Calculated properties

- HfGeTe (P4/nmm, tetragonal): HSE06 density of states N(E) averaged over approximately EF ± 0.2 eV 0.147 states/eV per atom
- Pt2NiCuAl6 (Cm, monoclinic), (010) facet, 4.1 Å film: PBEsol work function 4.67 eV
- PbGeO4 (Pnc2, orthorhombic): SCAN computed band-gap energy 0.37 eV
- Ir3Zn2 (R-3m, rhombohedral), (10-11) facet, 7.1 Å film: HSE06 density of states N(E) averaged over approximately EF ± 0.2 eV 0.493 states/eV per atom
- RuNiCu8Al2 (P3m1, trigonal): optB88-vdW density of states N(E) averaged over approximately EF ± 0.4 eV 0.543 states/eV per atom
- nickel(II) molybdate (Cmcm, orthorhombic): HISS computed band-gap energy 5.19 eV; vs lab value: NiMoO4 (C2/m): band gap 2.2 eV
- AuO (C2/c, monoclinic), (001) facet, 5.1 Å film: r2SCAN E_vac − E_CBM 6.02 eV
- Fe2Pt3Ni3 (Pmmm, orthorhombic), neutral platinum on the nickel site (site 3 of 3), 32-atom cell: r²SCAN+rVV10 density of states N(E) averaged over approximately EF ± 0.4 eV 0.624 states/eV per atom, degree of spin polarisation around EF -56.40 %, total magnetization of the cell 41.3 μB, maximum spin magnetic moment on a single atom 3.437 μB
- La3Cu (Imm2, orthorhombic), (100) facet, 9.0 Å film: HSE06 density of states N(E) averaged over approximately EF ± 0.2 eV 0.883 states/eV per atom
- ZrPt6Zn5 (Cmmm, orthorhombic), (010) facet, 12.0 Å film: r2SCAN mean nearest-neighbor separation 2.656 Å, slab thickness between the outermost nuclei 10.51 Å, shortest nearest-neighbor distance 2.606 Å
- Pt2Au, (0001) film, about 14 Å thick ({111} on the underlying cubic axes), with Ir for the outermost Pt: PBEsol mean nearest-neighbor separation 2.784 Å, separation of the outermost nuclei along the surface normal 11.56 Å, substituent–host nearest-neighbor distance in the film 2.809 Å
- Sc2S (P63/mmc, hexagonal), (10-10) facet, 11.9 Å film: HSEsol work function 2.82 eV
- Na2MnZrSe4 (P2/m, monoclinic), neutral zirconium self-interstitial, 32-atom cell: PBEsol (remark: not the ground state; doubtful: the moment doesn't fit the electron count, so bands are partly filled on this k-mesh) computed energy gap between occupied and unoccupied states 0.000 eV
- dilithium peroxide (P-6m2, hexagonal), neutral lithium monovacancy (site 1 of 2), 48-atom cell: r2SCAN average displacement of first-nearest-neighbor atoms away from the defect site 0.046 Å, maximum displacement of a host atom from its unrelaxed position 0.230 Å
- PtSeTe (C2/m, monoclinic), neutral hydrogen interstitial defect, 36-atom cell, from the pure elements: PBEsol formation energy E_f 0.42 eV
- Mo3Si4 (I4/mmm, tetragonal), neutral molybdenum on the silicon site (10-fold site), 35-atom cell, Mo-rich: PBEsol formation energy E_f 1.92 eV